r2SCAN predicts that interstitial H near the interface of SiO2 on the polar faces of Al0.25Ga0.75N (1.0 Å into the amorphous SiO2 from interface 1, the metal face, (0001), of Al0.25Ga0.75N against SiO2, bonded to 1 O at charge +1, bonded to 1 Ga at charge -1) (remark: one site in one model; a metastable level in HSE06; the H stays a proton, with its electrons on the stack's own atoms; the same calculation in HSE06 missed its lab check) has an energy of the +1/0 transition level relative to the valence-band edge of Al0.25Ga0.75N of 2.90 eV and an energy of the 0/-1 transition level relative to the valence-band edge of Al0.25Ga0.75N of 1.44 eV.